According to derived from the RPA on the spins' coupling (on r2SCAN+U's orbitals), BaCoF4 in Cmc21, #36 has a lead of the best antiparallel order over parallel spins by the RPA of 16 meV per magnetic atom.